Simulation summary

compound, space group, method, average volume per atom [Å3/atom]
monoclinic Eu2RbI5, #14, r2SCAN+rVV10, 39
orthorhombic ZnCu2Sc2, #71, r²SCAN, 17